{"compound": "rhombohedral O8 Se2 Tl3", "space_group": "R-3m", "method": "r²SCAN+rVV10", "mean Bader charge on thallium atoms [e]": 0.99, "mean Bader charge on selenium atoms [e]": 2.92, "mean Bader charge on oxygen atoms [e]": -1.10}
{"compound": "triclinic Ac1 N2 O1 Ta1", "space_group": "P1", "method": "r2SCAN meta-GGA", "number of electrons in occupied 6d states per Ac atom": 1.1, "band center ε_6d − E_VBM of occupied Ac states [eV]": -3.15, "number of electrons in occupied 5f states per Ac atom": 0.4, "band center ε_5f − E_VBM of occupied Ac states [eV]": -2.57, "number of electrons in occupied 5d states per Ta atom": 2.5, "band center ε_5d − E_VBM of occupied Ta states [eV]": -3.74}